With r2SCAN, we obtain for Te substituting for P (site 1 of 2) in Al3AsP2 (space group P3m1) (1 in 18) (remark: doubtful) a net spin moment of the cell of 0.244 μB and a largest spin moment on one atom of 0.004 μB. With LAK, we obtain for Pb<sub>Al</sub> in Al<sub>2</sub>GaLi<sub>3</sub>O<sub>6</sub> (space group C2/m, no. 12) (1 in every 6 substituted) a net spin moment of the cell of 1 μB and a largest spin moment on one atom of 0.215 μB. Calculations on Pb<sub>Bi</sub> (site 3 of 4) in a sheet of SnGeBi<sub>4</sub>Se<sub>8</sub> (with 12.5% lead) with r2SCAN yield a net spin moment of the cell of 0.998 μB and a largest spin moment on one atom of 0.113 μB. Calculations on Va<sub>Zn</sub><sup>0</sup> in chalcopyrite-type ZnSiP<sub>2</sub> (simulation box of 32 atoms) with PBE (remark: doubtful: the moment doesn't fit the electron count, so bands are partly filled on this k-mesh) yield a net spin moment of the cell of 0.593 μB and a largest spin moment on one atom of 0.058 μB. With r2SCAN, we obtain for Va<sub>Zn</sub><sup>0</sup> (site 1 of 4) in ZnMgO<sub>2</sub> (space group Cm, no. 8) (simulation box of 32 atoms) a net spin moment of the cell of 2 μB and a largest spin moment on one atom of 0.495 μB. Calculations on Sn<sub>Bi</sub> in a sheet of BiSbSeTe<sub>2</sub> (1 in every 4 substituted) with PBE (remark: doubtful: the moment doesn't fit the electron count, so bands are partly filled on this k-mesh) yield a net spin moment of the cell of 0.774 μB and a largest spin moment on one atom of 0.105 μB. With TASK, we obtain for Si<sub>Ga</sub> (next to 4 As) in AlGa<sub>2</sub>PAs<sub>2</sub> (space group P3m1, no. 156) (with 25% silicon) (remark: doubtful) a net spin moment of the cell of 0.181 μB and a largest spin moment on one atom of 0.036 μB. Calculations on Va<sub>Si</sub><sup>0</sup> in Ge<sub>3</sub>Si<sub>3</sub>N<sub>8</sub> (space group R3, no. 146) (simulation box of 28 atoms) with PBEsol yield a net spin moment of the cell of 4 μB and a largest spin moment on one atom of 0.485 μB. With LDA, we obtain for Va<sub>In</sub><sup>0</sup> in InScN<sub>2</sub> (space group Pmmn, no. 59) (simulation box of 32 atoms) (remark: doubtful: the moment doesn't fit the electron count, so bands are partly filled on this k-mesh) a net spin moment of the cell of 1.811 μB and a largest spin moment on one atom of 0.222 μB. Calculations on Va<sub>Al</sub><sup>0</sup> (site 7 of 7) in Al<sub>11</sub>NiTi<sub>4</sub> (space group P4mm, no. 99) (simulation box of 32 atoms) with PBE (remark: doubtful) yield a net spin moment of the cell of 0.717 μB. Calculations on Va<sub>Al</sub><sup>0</sup> in Al<sub>6</sub>Ca<sub>4</sub>O<sub>12</sub>S (space group I-43m, no. 217) (simulation box of 46 atoms) with PBE yield a net spin moment of the cell of 3 μB and a largest spin moment on one atom of 0.461 μB. With LDA, we obtain for a neutral Bi-on-Te antisite (site 5 of 6) in a sheet of ScBiSb2Te6 (20-atom cell) (remark: doubtful) a net spin moment of the cell of 0.000 μB and a largest spin moment on one atom of 0.000 μB. Calculations on H<sub>i</sub><sup>0</sup> in ZnCdMg<sub>6</sub>O<sub>8</sub> (space group P2/m, no. 10) (simulation box of 32 atoms) with PBEsol (remark: doubtful) yield a net spin moment of the cell of 0.124 μB and a largest spin moment on one atom of 0.024 μB. Calculations on H<sub>i</sub><sup>0</sup> in Sn<sub>3</sub>GeS<sub>2</sub>Se<sub>6</sub> (space group P-3m1, no. 164) (simulation box of 36 atoms) with PBE+D3(BJ) (remark: doubtful) yield a net spin moment of the cell of 0.356 μB and a largest spin moment on one atom of 0.067 μB. Calculations on Al substituting for Si in 3C-SiC (space group F-43m) (1 in 16) with r2SCAN (remark: doubtful) yield a net spin moment of the cell of 0.254 μB and a largest spin moment on one atom of 0.016 μB. With PBE, we obtain for Zr<sub>Y</sub> in YRbF<sub>4</sub> (space group R-3m, no. 166) (1 in every 4 substituted) a net spin moment of the cell of 1 μB and a largest spin moment on one atom of 1.065 μB. With PBE, we obtain for Va<sub>Sn</sub><sup>0</sup> (site 2 of 2) in Sn<sub>2</sub>GeSi<sub>3</sub>N<sub>8</sub> (space group Pm, no. 6) (simulation box of 28 atoms) a net spin moment of the cell of 4 μB and a largest spin moment on one atom of 0.550 μB. With PBE+D3(BJ), we obtain for Va<sub>I</sub><sup>0</sup> in HfAsI (space group P3m1, no. 156) (27-atom supercell, -1% in-plane biaxial strain, (0001)-oriented in the ordered crystal's frame) (remark: doubtful) a net spin moment of the cell of 0.497 μB and a largest spin moment on one atom of 0.051 μB. Calculations on Ta<sub>Sn</sub> in SnSSe (space group P-3m1, no. 164) (with 12.5% tantalum) with PBE+D3(BJ) (remark: doubtful: the moment doesn't fit the electron count, so bands are partly filled on this k-mesh) yield a net spin moment of the cell of 0.555 μB and a largest spin moment on one atom of 0.152 μB. With PBEsol, we obtain for Va<sub>Cr</sub><sup>0</sup> (site 3 of 4) in Cr<sub>4</sub>S<sub>3</sub>Se<sub>3</sub> (space group R3, no. 146) (simulation box of 30 atoms) (remark: doubtful: the moment doesn't fit the electron count, so bands are partly filled on this k-mesh) a net spin moment of the cell of 1.287 μB and a largest spin moment on one atom of 2.626 μB. Calculations on Se<sub>I</sub> in KO<sub>4</sub>I (space group I4<sub>1</sub>/a, no. 88) (1 in every 4 substituted) with optB88-vdW yield a net spin moment of the cell of 1 μB and a largest spin moment on one atom of 0.234 μB. With r2SCAN, we obtain for B<sub>C</sub> (site 6 of 6) in SnSi<sub>5</sub>C<sub>6</sub> (space group P3m1, no. 156) (1 in every 24 substituted) (remark: doubtful) a net spin moment of the cell of 0.250 μB and a largest spin moment on one atom of 0.039 μB. Calculations on Va<sub>Li</sub><sup>0</sup> in α-LiFeO2-type InLiO<sub>2</sub> (biaxially strained by +1.2% in the (001) plane, cell of 32 atoms) with PBE yield a net spin moment of the cell of 1 μB and a largest spin moment on one atom of 0.161 μB. Calculations on P<sub>S</sub> in Cd<sub>2</sub>SSe (space group R3m, no. 160) (1 in every 7 substituted) with PBE (remark: doubtful: the moment doesn't fit the electron count, so bands are partly filled on this k-mesh) yield a net spin moment of the cell of 0.773 μB and a largest spin moment on one atom of 0.262 μB. Calculations on Va<sub>Ga</sub><sup>0</sup> in Ga<sub>2</sub>AlN<sub>3</sub> (space group Imm2, no. 44) (simulation box of 30 atoms) with r2SCAN yield a net spin moment of the cell of 3 μB and a largest spin moment on one atom of 0.511 μB. With LDA, we obtain for Va<sub>K</sub><sup>0</sup> in CaK<sub>2</sub>C<sub>2</sub>O<sub>6</sub> (space group C2/m, no. 12) (simulation box of 33 atoms) (remark: doubtful: the moment doesn't fit the electron count, so bands are partly filled on this k-mesh) a net spin moment of the cell of 0.778 μB and a largest spin moment on one atom of 0.076 μB. Calculations on Cl<sub>S</sub> (site 2 of 3) in MoWS<sub>3</sub>Se (space group P3m1, no. 156) (with 16.7% chlorine) with PBEsol (remark: doubtful) yield a net spin moment of the cell of 0.065 μB and a largest spin moment on one atom of 0.040 μB. With PBEsol, we obtain for Mn<sub>Si</sub> in Ge<sub>7</sub>Si (space group P3m1, no. 156) (1 in every 4 substituted) (remark: doubtful: the moment doesn't fit the electron count, so bands are partly filled on this k-mesh) a net spin moment of the cell of 3.223 μB and a largest spin moment on one atom of 3.119 μB. With PBEsol, we obtain for Te<sub>I</sub> in a sheet of NbS<sub>2</sub>I<sub>2</sub> (with 25% tellurium) (remark: doubtful: the moment doesn't fit the electron count, so bands are partly filled on this k-mesh) a net spin moment of the cell of 0.875 μB and a largest spin moment on one atom of 0.256 μB. With PBEsol, we obtain for Ge<sub>Ga</sub> in Ga<sub>4</sub>AsN<sub>3</sub> (space group P-43m, no. 215) (1 in every 16 substituted) (remark: doubtful) a net spin moment of the cell of 0.224 μB and a largest spin moment on one atom of 0.006 μB. Calculations on Bi<sub>Cd</sub> (next to 4 Te) in ZnCdSeTe (space group P3m1, no. 156) (1 in every 8 substituted) with PBEsol (remark: doubtful: the moment doesn't fit the electron count, so bands are partly filled on this k-mesh) yield a net spin moment of the cell of 0.667 μB and a largest spin moment on one atom of 0.119 μB. With PBEsol, we obtain for C substituting for N in wurtzite AlN (space group P63mc) (1 in 18) (remark: doubtful) a net spin moment of the cell of 1 μB.